DFT results

Pt3Bi2S2 in C2/m was studied in DFT-r2SCAN, where its colour CIELAB (L*) equals 75, its colour CIELAB (a*) equals 0.00, its colour CIELAB (b*) equals 5 and its colour CIELAB (C*) equals 5. Within DFT-r2SCAN, GaZnAu3 in P2_1/m is found to have a mean Bader basin volume (Au) of 20.4 Å³, a mean Bader basin volume (Zn) of 11.9 Å³ and a mean Bader basin volume (Ga) of 13.6 Å³. Within DFT-r2SCAN, ScCuRaS3 in Cmcm is found to have a nearest neighbours (Cu–S) of 2.30 Å, a nearest neighbours (Sc–S) of 2.59 Å and a nearest neighbours (Ra–S) of 3.21 Å. C8H10CdCl2N4 in Pc was studied in r2SCAN+rVV10, where its field gradient Vzz (Cd) equals 5.51 ×10²¹ V/m² and its field gradient's asymmetry (Cd) equals 0.60.